Compound, Space group, Theory, Remark, ω_max(Γ) [1/cm]
C2N2TiV3, "P-6m2, hexagonal", PET-OMat-S (machine-learned potential), without LO-TO splitting, 703
PdS5, C2/m, PBEsol, without LO-TO splitting, 433